Calculations on orthorhombic lanthanum gallium oxide with LDA (remark: of the electrons alone, at long wavelengths) yield an index of refraction (n) of 2.24 and an optical anisotropy Δn of 0.0361.

With revPBE+D3, we obtain for spinel cobalt(II) chromite in #227 (remark: D3 may have made this false; of the electrons alone, at long wavelengths) an index of refraction (n) of 3.22 and an optical anisotropy Δn of 0.000.

With LDA, we obtain for indium monoiodide in #63 (remark: of the electrons alone, at long wavelengths) an index of refraction (n) of 3.50 and an optical anisotropy Δn of 0.421.

With HSEsol, we obtain for triclinic zinc molybdenum oxide (remark: of the electrons alone, at long wavelengths) an index of refraction (n) of 1.83 and an optical anisotropy Δn of 0.0521.

With r²SCAN with independent particles and r²SCAN's gap, at long wavelengths, we obtain for fluorite-type strontium difluoride (with r2SCAN cell and atomic positions) an index of refraction (n) of 1.49 and an optical anisotropy Δn of 0.000. Experimentally, SrF2 (Fm-3m) has a refractive index of 1.442 (at 589 nm, 298 K).

With BLYP, we obtain for α-dibismuth trimolybdenum dodecaoxide (remark: it relaxed far from the starting structure; of the electrons alone, at long wavelengths) an index of refraction (n) of 2.17 and an optical anisotropy Δn of 0.122.

Calculations on Mn₄Nb₂O₉ in #165 with revPBE+D3 (remark: D3 may have made this false; of the electrons alone, at long wavelengths) yield an index of refraction (n) of 2.71 and an optical anisotropy Δn of 0.186.

Calculations on B1 rubidium fluoride (with r2SCAN cell and atomic positions) with r²SCAN with independent particles and HSE06's gap, at long wavelengths yield an index of refraction (n) of 1.43 and an optical anisotropy Δn of 0.000. Experiment gives RbF (Fm-3m) a refractive index of 1.398 (NaCl type, at 589 nm, 291 K).

Calculations on Ca2Mg5Si8O22(OH)2 in C2/m with PBE (remark: of the electrons alone, at long wavelengths) yield an index of refraction (n) of 1.66 and an optical anisotropy Δn of 0.0376. In the lab, it shows a refractive index of 1.61 (tremolite, at 589 nm) and a size of the birefringence of 0.028 (tremolite, single crystal, at 589 nm, maximum birefringence).

Calculations on alpha-trilithium borate with HSE06+D3 (remark: of the electrons alone, at long wavelengths) yield an index of refraction (n) of 1.58 and an optical anisotropy Δn of 0.0670.

Calculations on AgI in F-43m with HSEsol (remark: of the electrons alone, at long wavelengths) yield an index of refraction (n) of 2.13 and an optical anisotropy Δn of 0.000. In experiments on it, the refractive index is 2.22 (sphalerite, at 589 nm). In experiments on AgI (iodyrite, P63mc), the size of the birefringence is 0.01 (single crystal, at 589 nm).

Calculations on beryllium aluminium oxide in #62 with BLYP (remark: of the electrons alone, at long wavelengths) yield an index of refraction (n) of 1.76 and an optical anisotropy Δn of 0.00945. Experimentally, it has a refractive index of 1.74 (chrysoberyl, at 589 nm, birefringent) and a size of the birefringence of 0.009 (chrysoberyl, single crystal, at 589 nm).

Calculations on rutile SnO2 in P42/mnm with BLYP (remark: of the electrons alone, at long wavelengths) yield an index of refraction (n) of 2.26 and an optical anisotropy Δn of 0.0519. In experiments on it, the refractive index is 1.997 (at 589 nm) and the size of the birefringence is 0.1 (cassiterite, single crystal, natural gem).

Calculations on ZnWO4 in P2/c (on the r2SCAN+rVV10 structure) with r2SCAN (remark: of the electrons alone, at long wavelengths) yield an index of refraction (n) of 2.22 and an optical anisotropy Δn of 0.156. As measured, ZnWO4 (P2/c) has a refractive index of 2.2.

With B3LYP, we obtain for strontium gallium sulfide in #70 (remark: of the electrons alone, at long wavelengths) an index of refraction (n) of 2.14 and an optical anisotropy Δn of 0.221.

With HSE06, we obtain for YGG garnet (remark: of the electrons alone, at long wavelengths) an index of refraction (n) of 1.91 and an optical anisotropy Δn of 0.000. In experiments on Y3Ga5O12 (Ia-3d), the refractive index is 1.93 (single crystal, at 633 nm).